DFT results

crystal  space group  case  method  remark  result
bare monoclinic HfO2 (-111) slab  -  band of the symmetric N-C stretch of CH3 bonded to N (one mode per cell) at the reacting site after the step SiMe3(NMe2) → SiMe3* + NMe2*, 1.3 nm² cell  r2SCAN+rVV10  the product may have lower forms  mean length of the stretching bonds 1.477 Å; Cartesian force constant between the bond's two atoms (along the bond) 16.5 eV/Å²
wurtzite AlN  P63mc  Mg on Al's site next to Si on Al's site, charge +1, spin 1/2, about C1 symmetry, nucleus: N with 4 Al at 1.89 to 1.90 Å, 2.91 Å from the atom with the most spin  r2SCAN on HSE06 geometries  in a test radical the isotropic part was over 25% off the all-electron value  isotropic ¹⁴N hyperfine coupling a 3.69 MHz; axial ¹⁴N hyperfine coupling b (A∥ = a + 2b) 3.50 MHz
perovskite phase of GdScO3  -  (111) film at +2% biaxial strain, space group P21/c  r2SCAN+rVV10  not checked against measurements; 4f levels left out  share of O in the valence band edge 0.94; share of Sc in the conduction band edge 0.79; share of Gd in the conduction band edge 0.15; share of O in the conduction band edge 0.06
hexagonal NbSi2  #180  H diffusing interstitially, no tunneling, in the fastest direction, along [001], under 1 bar of H2, as if the solution stayed dilute and no compound formed  PBEsol + harmonic transition-state theory on rescaled r2SCAN geometries and vibrations  not checked against measurements  log10 of the permeability in atoms/(m s) (100 °C) 4.3; log10 of the permeability in atoms/(m s) (400 °C) 11.0; log10 of the permeability in atoms/(m s) (800 °C) 14.2
DB_In (back bonds to 2 P + 1 O) near the Al2O3/InP interface on the In-terminated (001) face of InP  -  0.4 Å into the InP from interface 2, the lower cation-terminated (001) face of InP against Al2O3, total charge 0, reaction: In• + HCl → In-Cl + H  HSE06  one path at one site in one model; the dangling bond's spin starts on another atom; the released atom ends up bonded, not free; may include a change elsewhere in the stack; not checked against measurements  forward barrier 0.28 eV; reverse barrier 1.63 eV; reaction energy (final less initial state) -1.35 eV
otherwise hydrogen-covered diamond (111) surface  -  reaction NH2* → NH* + H* (decomposition of an adsorbed fragment; the group's H moves to a surface C atom that is two bonds from its site) at two neighbouring top atoms (C-NH2 and bare C), 0.88 nm² cell  HSE06-D3(BJ)//r2SCAN+rVV10  its k-points omit Γ, so the gap may be too wide  calculated gap of the thin slab with its surface states (before the step) 2.93 eV; highest occupied level of the slab (before the step, relative to vacuum) -4.61 eV; lowest unoccupied level of the slab (before the step, relative to vacuum) -1.69 eV; calculated gap of the thin slab with its surface states (at the transition state) 1.75 eV; calculated gap of the thin slab with its surface states (with the products adsorbed) 1.92 eV
β-Ga2O3  C2/m  Ti on Ga's site next to Zn on Ga's site, charge +1, spin 1/2, on the Ga site with 4 O at a mean 1.84 Å and the Ga site with 6 O at a mean 2.00 Å, about C1 symmetry  HSE06  -  net spin on all the Ga atoms -0.02 electrons; net spin on all the O atoms 1.02 electrons; net spin on all the Ti atoms 0.00 electrons; net spin on all the Zn atoms 0.00 electrons
amorphous In-Ga oxide (In:Ga = 3:1)  -  In atom (bonded to 6 O; 3.15 Å from the defect) at interstitial H (charge -1; as a hydroxyl; nearest metals In at 2.6 Å, In at 2.6 Å, In at 2.7 Å, In at 2.7 Å and In at 3.1 Å)  HSE06 on r2SCAN geometries  such values missed their lab check, which had only other elements; a learned potential made the glass; metals trap two of the electrons, and in HSE06 such forms are almost never as stable as charge +1; includes a lasting rearrangement of the glass  quadrupole coupling C_Q of ¹¹⁵In -238 MHz
amorphous HfO2 on amorphous In3GaZn2O8  -  O atom (bonded to 2 Zn at 1.99 to 2.04 Å, 1 Hf at 2.12 Å and 1 In at 2.22 Å; 2.8 Å from the defect's centre; 1.1 Å into the amorphous In3GaZn2O8 from the interface) at an O vacancy with added NH (charge 0; 0.1 Å into the amorphous In3GaZn2O8 from the interface) in a stack  r2SCAN ΔSCF on HSE06 geometries  atoms' shifts narrowly missed their lab check; one small model of the interface; a lower structure may be missing  core-level O 1s binding-energy shift (relative to the same atom without the defect) -0.02 eV
N outdiffusion at Rh(211) (stepped surface)  -  1.4 N atoms/nm², from its most stable site 2.15 to 4.3 Å deep to that up to 2.15 Å deep  BEEF-vdW + harmonic transition-state theory on rescaled rev-vdW-DF2 geometries and vibrations  the same calculation in rev-vdW-DF2 missed its lab check  log10 of the rate constant in s⁻¹ (200 °C) 1.5; log10 of the rate constant in s⁻¹ (300 °C) 3.5; log10 of the rate constant in s⁻¹ (400 °C) 4.9
amorphous In-Ga-Zn oxide (In:Ga:Zn = 3:2:1)  -  O atom (bonded to 1 In, 1 Ga and 1 Zn; 3.94 Å from the defect) at an O vacancy with one H 3.5 Å away (charge -1; as H on metal; the missing O was bonded to 1 Ga and 3 Zn; the metals nearest to the vacant site are Zn at 1.5 Å, Ga at 1.7 Å, Zn at 2.0 Å, In at 3.3 Å and Ga at 3.5 Å)  HSE06 on r2SCAN geometries  such values missed their lab check; a learned potential made the glass; metals trap two of the electrons, and in HSE06 such forms are almost never as stable as charge +1; the sign means little, as η is near 1  quadrupole coupling C_Q of ¹⁷O -3.15 MHz
clean CaO(100) surface  -  reaction Ca(OCH3)2* + 2 H* (on O) → Ca vacancy holding 2 H + Ca(OCH3)2(g) at a top Ca atom (originally bonded to 5 O), 1.37 nm² cell  rev-vdW-DF2//r2SCAN+rVV10  not checked against measurements  desorption energy of the etch product 3.86 eV